Crystal & Symmetry & Method & Conduction-band effective mass [m_e] \\
\hline
PCl5 & C2/m & r²SCAN+rVV10 & 2.80 \\
O$_7$STeTh & P2$_1$/c & r²SCAN+rVV10 & 6.40 \\
AmCl$_6$Fr$_2$Rb & Fm$\bar{3}$m & r²SCAN+rVV10 & 22.00 \\
Cl$_2$F$_4$K$_2$Mn & I4/mmm & r²SCAN+U & 2.00 \\
NaPaS$_4$Y & Imma & r²SCAN+rVV10 & 1.30 \\
Br$_6$K$_2$MnV & P2$_1$/c & r²SCAN+U+rVV10 & 1.10 \\
AgF$_{12}$K$_6$ & R$\bar{3}$ & r2SCAN & 14.00 \\
BaFeO$_6$Te & P312 & r²SCAN+U & 2.00 \\
KCuPdS5 & P21/m & r2SCAN & 2.00 \\
CsNdTe$_2$ & R$\bar{3}$m & r²SCAN+rVV10 & 0.47 \\
boyleite (ZnSO$_4$·4H$_2$O) & - & r²SCAN+rVV10 & 0.49 \\
Mg14CoVO16 & Pmmm & r²SCAN+U & 13.00 \\
BiCl$_8$Mn$_2$Tl & P$\bar{1}$ & r²SCAN+U+rVV10 & 2.60 \\
AuBaSe$_3$Y & Cmcm & r²SCAN+rVV10 & 0.87 \\
GeIn$_2$Te$_6$ & C2/c & r²SCAN+rVV10 & 0.67 \\
Na2AgTcF8 & Cmmm & r2SCAN & 4.10 \\